Calculated properties

- ZnSnSbP (Cc): r²SCAN + spin-orbit coupling (remark: The undoped crystal's own electrons and holes change the coefficient by 10 μV/K or more up to 10¹⁸ per cm³ at 600 K and up to 10¹⁹ at 900 K, and the second set's often at heavier doping and lower temperature too. Those values hang on the gap, and on giving electrons and holes the same relaxation time. r2SCAN usually makes a gap too narrow. HSE06 gives these bands a gap of 0.91 eV) undoped Seebeck coefficient (third, 300 K) -735 μV/K, undoped Seebeck coefficient (third, 600 K) -395 μV/K, undoped Seebeck coefficient (third, 900 K) -285 μV/K
- chalcopyrite silver gallium selenide: r²SCAN+rVV10 energy of formation -0.52 eV/atom; vs experimental value: formation enthalpy -239.4 kJ/mol (298 K, EMF)
- Li3Y(BO3)2 (P21/c): r²SCAN (remark: without LO-TO splitting) top optical phonon 1389 cm-1
- cubic perovskite BaNbO3 (Pm-3m): r²SCAN vibrational free energy (50 K) 57 meV/atom, vibrational free energy (100 K) 55 meV/atom, vibrational free energy (200 K) 45 meV/atom, vibrational free energy (298 K) 26 meV/atom, vibrational free energy (600 K) -68 meV/atom, vibrational free energy (1000 K) -251 meV/atom